First-principles data

With HSE06, we obtain for chlorine incorporated in place of oxygen in the amorphous InGaZnO4 network (Fermi level at the conduction band minimum, against ½Cl2 and ½O2) (remark: a learned potential made the glass; not checked against measurements) a formation energy spread (1σ) over sites at charge +1 of 0.60 eV.